First-principles data

formula & symmetry & functional & result \\
\hline
W$_{3}$Gd$_{2}$O$_{12}$ & Pbcn, orthorhombic & DFT (r2SCAN) & number of 5d electrons per gadolinium atom in filled states 1.0; occupied Gd 5d band center relative to the valence band maximum -2.39 eV; number of 4f electrons per gadolinium atom in filled states 7.1; occupied Gd 4f band center relative to the valence band maximum -1.55 eV; number of 5d electrons per tungsten atom in filled states 3.1; occupied W 5d band center relative to the valence band maximum -3.18 eV \\
YScTeSe & R3m & DFT (r2SCAN) & number of 4d electrons per yttrium atom in filled states 2.3; number of 3d electrons per scandium atom in filled states 2.0; occupied Sc 3d band center relative to the Fermi level -2.58 eV; number of 5s electrons per tellurium atom in filled states 1.7; occupied Te 5s band center relative to the Fermi level -12.56 eV; number of 5p electrons per tellurium atom in filled states 4.6 \\
KEuP4O12 & P21/c & DFT (r2SCAN) & number of 3p electrons per potassium atom in filled states 6.0; occupied K 3p band center relative to the valence band maximum -11.08 eV; number of 5d electrons per europium atom in filled states 1.1; occupied Eu 5d band center relative to the valence band maximum -3.51 eV; number of 4f electrons per europium atom in filled states 6.1; occupied Eu 4f band center relative to the valence band maximum -0.72 eV \\
Zn$_{2}$CuTi$_{3}$ & P4/mmm, tetragonal & DFT (r2SCAN) & number of 3d electrons per titanium atom in filled states 3.1; occupied Ti 3d band center relative to the Fermi level -1.45 eV; number of 3d electrons per copper atom in filled states 9.6; occupied Cu 3d band center relative to the Fermi level -3.34 eV; number of 3d electrons per zinc atom in filled states 9.9; occupied Zn 3d band center relative to the Fermi level -7.18 eV \\